We ran PET-MAD-S 1.6 (machine-learned potential) on trigonal NaKSeS (P3m1, trigonal) (remark: doubtful: the cell is unstable against strain in DFT) and found that its elastic stiffness constant C11 is 37.10 GPa, its elastic stiffness constant C12 is 30.01 GPa, its elastic stiffness constant C13 is -2.16 GPa, its elastic stiffness constant C33 is 61.27 GPa and its elastic stiffness constant C44 is -3.63 GPa.
When cubic GaAl₃N₄ (P4̄3m, cubic) (+1.5% biaxial strain in the (111) plane, other dimensions held) is calculated with r2SCAN-L, the elastic strain energy is 7.132 meV per atom and the mean in-plane stress σ_∥ (positive = tensile) is 7.419 GPa.
We ran HSE06+D3(BJ) on LiSe3S5 (P1) and found that its mean atomic volume is 20.9 A^3/atom.
We ran DFT-HSE06 on monoclinic CsKPdI₃Cl (Pm, monoclinic) and found that its mean nearest-neighbour distance of Cl is 2.371 Å and its mean nearest-neighbour distance of I is 2.617 Å.
We ran DFT-HSE06 on TaFeNiAl (F-43m) and found that its frequency of the lowest Γ-point optical mode (negative values denote imaginary frequencies) is 197.8 1/cm.
When monoclinic lithium hexafluorotantalate (C2/m, monoclinic) is calculated with r2SCAN+D3(BJ), the mean atomic volume is 13.6 A^3/atom.
We ran PET-OMat-S (machine-learned potential) on Hf2ZnGa (Amm2) (remark: without LO-TO splitting) and found that its ω_max(Γ) is 237 1/cm.
We ran DFT (LDA) on Sr2CuAgAl4Si2 (C2) and found that its N(E) within ~0.4 eV of E_F is 0.244 states/eV per atom.
We ran DFT-PBEsol on tetragonal YPdAl₅ (P4/mmm, tetragonal) (on the lattice of YNiAl5) and found that its N(E) within ~0.2 eV of E_F is 0.294 states/eV per atom.
We ran DFT-r2SCAN on VCuAu2 (I-4m2) (remark: not the ground state) and found that its net magnetic moment μ is 0.63 μ_B/atom.
When orthorhombic SrCaIr₂Fe₂Ge₄ (C222, orthorhombic) is calculated with DFT (LDA), the calculated bandgap energy is 0.00 eV.
We ran DFT-PBEsol on orthorhombic YCuSe₂ (Pnma, orthorhombic) and found that its electron effective mass is 0.60 m_e.
We ran DFT-r2SCAN on Pb3Cd2SeTe4 (R-3m) and found that its formation energy is -0.50 eV per atom.
When monoclinic Hg₂V₂O₇ (C2/m, monoclinic) is calculated with DFT-r2SCAN, the calculated bandgap energy is 2.00 eV.
When monoclinic InGaBSb₃ (Cc, monoclinic) is calculated with DFT-PBEsol, the mean atomic volume is 26.0 A^3/atom.
We ran DFT (LDA) on Sc2AuIn (P4/mmm) (at 1 GPa) and found that its frequency of the lowest Γ-point optical mode (negative values denote imaginary frequencies) is 79.64 1/cm.